When the reaction Si2Cl6 → Si2Cl5* + Cl* at a full inhibitor layer of butanethiol (bound by BuSH → C4H9S* + ½ H2; 6.1 per nm²) on bare W(110) (1.48 nm² cell, gas at 10 Pa) is calculated with transition-state theory on r²SCAN+rVV10 (remark: not checked against measurements; from a constrained structure, not a true saddle; the inhibitors move aside, over an unknown barrier; with estimated vibrations), the log10 of the prefactor of the reaction from the adsorbed state in s⁻¹ at 400 °C is 12.4 and the lg(k/s⁻¹) for the reaction starting from the adsorbed state, 400 °C is -38.9.
When the reaction MoO2Br* + H2 → MoHOBr(OH)* on amorphous HfO2 with 6.7 OH per nm², carrying the product of O-H* + MoO2Br2 → O-MoO2Br* + HBr (1.19 nm² cell, gas at 10 Pa) is calculated with transition-state theory on r²SCAN+rVV10 (remark: not checked against measurements; one patch of a glass that a learned potential made; with estimated vibrations), the log10 of the prefactor of the reaction from the adsorbed state in s⁻¹ at 250 °C is 10.2 and the lg(k/s⁻¹) for the reaction starting from the adsorbed state, 250 °C is -3.6.
When the reaction [C8H20NSi]* + Ru(EtCp)2 → EtCp* + [C8H20NSi]Ru(EtCp)* (Ru(EtCp)2 = bis(ethylcyclopentadienyl)ruthenium) at a full inhibitor layer of butyl(dimethylamino)dimethylsilane (bound by SiMe2(nBu)(NMe2) → SiC8H20N* + ½ H2; 1.3 per nm²) on clean (111) surface of copper (1.48 nm² supercell, gas pressure 10 Pa) is calculated with transition-state theory on r²SCAN+rVV10 (remark: not checked against measurements; an unconfirmed saddle; with estimated vibrations), the log10 of the prefactor of the reaction from the adsorbed state in s⁻¹ at 250 °C is 13.9 and the lg(k/s⁻¹) for the reaction starting from the adsorbed state, 250 °C is -11.9.